Simulation summary

Rh4CuNiAl6 (space group C2/m) was studied in HISS, where its energy of mixing from Rh2CuAl3 and Rh2NiAl3 in the Cmmm structure equals 1.250 meV/atom.